Crystal  Space group  Case  Theory  Remark  Result
NbHfAs  P4/nmm  -  DFT-PBEsol  -  ρ × λ parallel to the c axis 19.08 10⁻¹⁶ Ω m²
SrLaGa4  I-4m2  on the lattice of SrLaSi4  DFT-PBEsol  -  ρ × λ parallel to the c axis 10.76 10⁻¹⁶ Ω m²
Ag5Cd  P4/mmm  -  DFT-PBEsol  -  ρ × λ parallel to the c axis 9.766 10⁻¹⁶ Ω m²
SnZn2Pt2  P-3m1  -  DFT (r2SCAN)  -  ρ × λ parallel to the c axis 13.71 10⁻¹⁶ Ω m²
Ga2Rh3Ba  P6/mmm  -  DFT (r2SCAN)  -  ρ × λ parallel to the c axis 6.998 10⁻¹⁶ Ω m²
CaAuB  P-6m2  on the lattice of CaIrB  DFT-PBEsol  -  ρ × λ parallel to the c axis 46.91 10⁻¹⁶ Ω m²
Al2Pt3Sc  P4/mmm  -  DFT-PBEsol  -  ρ × λ parallel to the c axis 19.37 10⁻¹⁶ Ω m²
ordered Sr0.5Ca1.5Ga  P4mm  -  DFT-PBEsol  -  ρ × λ parallel to the c axis 16.49 10⁻¹⁶ Ω m²; Poisson's ratio ν_H in the Hill approximation 0.215; longitudinal wave speed c_L in a polycrystal 4.063 km/s; v_t (polycrystal) 2.449 km/s; Debye temperature Θ_D from the average sound velocity 258.1 K
Ni2IrMgC  P4/mmm  -  DFT (r2SCAN)  -  ρ × λ parallel to the c axis 10.11 10⁻¹⁶ Ω m²
CuHfGe  P4/nmm  -  DFT-PBEsol  -  ρ × λ parallel to the c axis 13.41 10⁻¹⁶ Ω m²
BaCd2PtSi  I4mm  -  DFT (r2SCAN)  -  ρ × λ parallel to the c axis 14.39 10⁻¹⁶ Ω m²
CaPdZnGa2  I-4m2  -  DFT (r2SCAN)  -  ρ × λ parallel to the c axis 11.46 10⁻¹⁶ Ω m²
InSn2Au3  P-6m2  -  DFT-PBEsol  -  ρ × λ parallel to the c axis 16.62 10⁻¹⁶ Ω m²
PdNi2Al3  P4/mmm  -  DFT-PBEsol  -  ρ × λ parallel to the c axis 9.533 10⁻¹⁶ Ω m²
TiHfSb  P4/nmm  -  DFT (r2SCAN)  -  ρ × λ parallel to the c axis 31.48 10⁻¹⁶ Ω m²
HfSc2N3  P-3m1  -  DFT-PBEsol  doubtful: two programs disagree under PBEsol  ρ × λ parallel to the c axis 19.41 10⁻¹⁶ Ω m²
AlIn2MgSr  I-4m2  -  DFT (r2SCAN)  -  ρ × λ parallel to the c axis 56.71 10⁻¹⁶ Ω m²
TaCu3Zn2  P4/mmm  -  DFT-PBEsol  -  ρ × λ parallel to the c axis 20.46 10⁻¹⁶ Ω m²
Ga2Hf2La  I4/mmm  -  DFT-PBEsol  -  ρ × λ parallel to the c axis 9.324 10⁻¹⁶ Ω m²
Ru2SrAs2  I4/mmm  -  DFT-PBEsol  -  ρ × λ parallel to the c axis 18.21 10⁻¹⁶ Ω m²
Ti2AgNiAl2  P-6m2  -  DFT (r2SCAN)  -  ρ × λ parallel to the c axis 4.362 10⁻¹⁶ Ω m²
Ti2C  P42/mnm  -  DFT (r2SCAN)  -  ρ × λ parallel to the c axis 8.823 10⁻¹⁶ Ω m²
Ag4PdSr  P-6m2  -  DFT (r2SCAN)  -  ρ × λ parallel to the c axis 12.69 10⁻¹⁶ Ω m²
Ga3SbTe2  P-3m1  -  DFT (r2SCAN)  -  ρ × λ parallel to the c axis 14.89 10⁻¹⁶ Ω m²
La5Te  P4/mmm  -  DFT (r2SCAN)  -  ρ × λ parallel to the c axis 21.31 10⁻¹⁶ Ω m²
MoGeAs  P4/nmm  in the unit cell of NbGeAs  DFT-PBEsol  -  ρ × λ parallel to the c axis 14.28 10⁻¹⁶ Ω m²
Ga2Ir3Sr  P6/mmm  -  DFT-PBEsol  -  ρ × λ parallel to the c axis 6.872 10⁻¹⁶ Ω m²; Poisson's ratio ν_H in the Hill approximation 0.295; longitudinal wave speed c_L in a polycrystal 4.638 km/s; v_t (polycrystal) 2.501 km/s; Debye temperature Θ_D from the average sound velocity 320.5 K
ordered Ba0.5Sr0.5CuSi  P-3m1  -  DFT-PBEsol  -  ρ × λ parallel to the c axis 54.18 10⁻¹⁶ Ω m²
YCuSn  P4/nmm  -  DFT (r2SCAN)  -  ρ × λ parallel to the c axis 39.60 10⁻¹⁶ Ω m²
bcc V  -  ε_[111] = +1.5%, uniaxial  DFT-PBEsol  -  ρ × λ parallel to the c axis 3.275 10⁻¹⁶ Ω m²; strain energy 0.739 meV/atom; uniaxial stress (tension positive) 1.325 GPa
rock-salt TiC  Fm-3m  +0.75% uniaxial strain along [001]  r²SCAN+rVV10  -  ρ × λ parallel to the c axis 23.22 10⁻¹⁶ Ω m²; strain energy 0.829 meV/atom; uniaxial stress (tension positive) 3.522 GPa
NbNi2Zn3  P4/mmm  -  DFT-PBEsol  -  ρ × λ parallel to the c axis 14.24 10⁻¹⁶ Ω m²